When rhombohedral Ba3Ho4O9 (R32) is calculated with r2SCAN, the largest squared electromechanical coupling factor for thickness-shear vibration is 0.1 %, the highest e_31,f under substrate clamping is 0.23 C/m2 and the maximum piezoelectric energy-harvesting figure of merit (FOM) is 0.3 GPa.
We ran r2SCAN and HSE06 on BaAlRuO6 (P312) and found that its largest squared electromechanical coupling factor for thickness-shear vibration is 0.8 %, its highest e_31,f under substrate clamping is 0.38 C/m2 and its maximum piezoelectric energy-harvesting figure of merit (FOM) is 1.1 GPa.